With r2SCAN on r2SCAN+rVV10 geometries, we obtain for an N atom (in C6H20InN3; bonded to 2 C and In; accepting an H bond from O) of reacted In(NMe2)3 (turned into C6H20InN3 (with H2 from the slab, on O)) on α-cristobalite SiO$_2$(101) surface with 4.9 single silanol groups per nm² (coverage 0.61 per nm²) (remark: other products may be lower) a Bader charge of N (ground state) of -1.21 e, a Bader charge of N (with the core hole, counting its charge) of -1.16 e and an adsorbate's gain of Bader electrons with the core hole (which overstates the charge transfer) of 0.20.
With r2SCAN on r2SCAN+rVV10 geometries, we obtain for a surface N atom (bonded to 2 Si, and to Zr of the adsorbate; 1.4 Å below the adsorbate-free surface's top heavy atom) beside the adsorbed product of the step N-ZrCl3* + NH3 → N-ZrCl2(NH2)* + HCl (earlier: ZrCl4 binds at N-H and loses Cl as HCl) on β-Si3N4(0001) with 6.0 NH2 and 6.0 NH per nm² (coverage 0.67 per nm²) (remark: the product may have lower forms) a Bader charge of N (ground state) of -2.14 e and a Bader charge of N (with the core hole, counting its charge) of -1.64 e.
Calculations on a surface N atom (bonded to 4 Ga; 2.6 Å below the surface's top heavy atom; one of 12 alike) of GaN(0001) slab with a mixed top termination of 75% Ga–NH$_2$ and 25% Ga–NH$_3$ with r2SCAN on r2SCAN+rVV10 geometries (remark: the slab has an unscreened polarization field) yield a Bader charge of N (ground state) of -1.61 e, a Bader charge of N (with the core hole, counting its charge) of -1.34 e and a range of the initial-state N 1s shifts over the like atoms (highest less lowest) of 0.14 eV.
With r2SCAN, we obtain for Ti replacing Al in aluminum nitride (charge +1, atom: N with 3 Al at 1.91 to 1.93 Å and 1 Ti at 1.92 Å, 1.9 Å from the defect) a Bader charge of N (ground state) of -2.12 e and a change in the Bader charge of N (from the perfect crystal) of 0.28 e.
Calculations on an N atom (bonded to 3 Ru of the surface) of adsorbed atomic N on Ru(0001) slab with H adatoms in threefold fcc sites at full monolayer coverage (coverage 0.99 per nm²) with r2SCAN on r2SCAN+rVV10 geometries (remark: at best metastable, as a reacted form is lower; a bond of the surface opens) yield a Bader charge of N (ground state) of -0.73 e, a Bader charge of N (with the core hole, counting its charge) of -0.84 e and an adsorbate's gain of Bader electrons with the core hole (which overstates the charge transfer) of 1.11.
With r2SCAN on r2SCAN+rVV10 geometries, we obtain for an N atom (bonded to 2 C and Zr, and to Ti of the surface; one of 3 alike) of intact adsorbed Zr(NMe2)4 on pristine TiN (100) facet (coverage 0.86 per nm²) (remark: the hole is probably overscreened in this small cell) a Bader charge of N (with the core hole, counting its charge) of -1.22 e and an adsorbate's gain of Bader electrons with the core hole (which overstates the charge transfer) of 0.60.
With r2SCAN on r2SCAN+rVV10 geometries, we obtain for an N atom (bonded to H and 2 C, and to Ru of the surface) of intact adsorbed HNEtMe on pristine RuAl (110) facet (coverage 1.00 per nm²) a Bader charge of N (ground state) of -1.11 e, a Bader charge of N (with the core hole, counting its charge) of -1.18 e and an adsorbate's gain of Bader electrons with the core hole (which overstates the charge transfer) of 0.41.
Calculations on an N atom (in C9H24HfN3; bonded to 2 C and Hf, and to Hf of the surface) of the adsorbed product of the step O-H* + Hf(NEtMe)4 → O-Hf(NEtMe)3* + HNEtMe on OH-terminated m-HfO$_2$(001) (7.6 bridging OH nm⁻²) (coverage 0.95 per nm²) with r2SCAN on r2SCAN+rVV10 geometries (remark: the product may have lower forms) yield a Bader charge of N (ground state) of -1.29 e, a Bader charge of N (with the core hole, counting its charge) of -1.21 e and an adsorbate's gain of Bader electrons with the core hole (which overstates the charge transfer) of 0.20.